First-principles data

Within PBEsol, NaAlTe2 (I4/mcm) is found to have a conduction-band effective mass of 0.28 mₑ.
monoclinic Sn₄AsF₄Cl (Cm, No. 8) was studied in MS2, where its conduction-band effective mass equals 0.63 mₑ.
Within PBE, monoclinic GeSi₂O₆ (C2, No. 5) (-2.4% strain along the [001] axis, no transverse cell relaxation) is found to have a conduction-band effective mass of 0.54 mₑ.
orthorhombic TiPbBa₂O₆ (Pmm2, No. 25) (-3.6% strain along the [100] axis, no transverse cell relaxation) was studied in revTPSS, where its conduction-band effective mass equals 0.27 mₑ.
orthorhombic HfSiO₄ (Cmmm, No. 65) (strained +3% in shear between [010] and [100]) was studied in PBE, where its conduction-band effective mass equals 0.53 mₑ.
tetragonal PbF₂ (P4₁2₁2, No. 92) was studied in LAK, where its conduction-band effective mass equals 0.69 mₑ.
Within PBE, tetragonal ordered Na₀.₅Li₀.₅LaSe₂ (P4/mmm, No. 123) is found to have a conduction-band effective mass of 0.44 mₑ.
SrO2 (I4/mmm) was studied in LDA, where its conduction-band effective mass equals 0.59 mₑ.
orthorhombic Ti₂ZrBa₃O₉ (Amm2, No. 38) (biaxial ε∥ = +3%, (100) plane) was studied in WC, where its conduction-band effective mass equals 0.88 mₑ.
Within GLLB-SC, monoclinic ordered Sn₀.₂₅Ge₀.₇₅Se₀.₇₅Te₀.₂₅ (Pm, No. 6) is found to have a conduction-band effective mass of 0.30 mₑ.
Within LDA, rhombohedral Mn₃MgNa₂O₈ (R3̄m, No. 166) is found to have a conduction-band effective mass of 1.39 mₑ.
orthorhombic ordered NaTa₀.₅Nb₀.₅O₃ (Pmm2, No. 25) was studied in PBEsol (remark: doubtful), where its conduction-band effective mass equals 0.41 mₑ.
ScBi2BO6 (R3) was studied in LAK, where its conduction-band effective mass equals 1.02 mₑ.
Within GFN1-xTB (tight binding), rhombohedral CuAgBr₂ (R3m, No. 160) (+2.25% uniaxial strain parallel to [0001]) is found to have a conduction-band effective mass of 0.53 mₑ.
monoclinic Zn₂MgO₃ (Cc, No. 9) (-1.5% uniaxial strain parallel to [001]) was studied in optB88-vdW, where its conduction-band effective mass equals 0.25 mₑ.
Within r2SCAN, trigonal ordered Cd₀.₂₅Zn₀.₇₅S (P3m1, No. 156) is found to have a conduction-band effective mass of 0.19 mₑ.